Calculated properties

Compound & Symmetry & Method & Lowest optical phonon at the zone centre (negative if imaginary) [cm⁻¹] \\
\hline
Pd$_5$Sn & R32 & HSE06 & 65.87 \\